1. biaxially strained (−3.0%) clean Si(001)-(2×1), neutral N atom on Si's site, 2.22 nm² cell: r2SCAN+rVV10 average N–host bond length, ninth atomic layer 1.83 Å
2. hydrogen-covered germanium (111) surface, neutral N atom on Ge's site, 1.25 nm² cell: r2SCAN+rVV10 average distance from the nitrogen atom in the uppermost atomic layer to the host atoms bonded to it 2.13 Å, average nitrogen–host bond length (nitrogen in the second atomic layer) 2.07 Å, mean N–host bond distance with N in the 3rd atomic layer 2.11 Å, average N–host bond length in the fourth layer 2.13 Å, mean length of the N atom's bonds to the host (in the eighth atomic layer) 2.14 Å, average N–host bond length in the top atomic layer with the site's H removed 1.97 Å